According to MEAM (force field), Co3Cu in #187 (+0.8% (0001) biaxial strain) has a strain energy E_s of 1.423 meV atom⁻¹ and an average of the two in-plane principal stresses (tension taken as positive) of 2.506 GPa.
At the r²SCAN level, In2Al5P5Sb2 in R3m (+1.5% uniaxial strain along [11-20]) shows a strain energy E_s of 1.735 meV atom⁻¹ and a tension-positive uniaxial stress of 1.520 GPa.
According to PET-OMat-S (machine-learned potential), Li2Si3O7 in #57 (+1.6% axial strain along [100] at fixed cross-section) has a strain energy E_s of 1.033 meV atom⁻¹ and a tension-positive uniaxial stress of 1.656 GPa.
According to PET-OMat-S (machine-learned potential), W2C in P-31m (+0.8% uniaxial strain along [0001]) has a strain energy E_s of 0.715 meV atom⁻¹ and a tension-positive uniaxial stress of 2.203 GPa.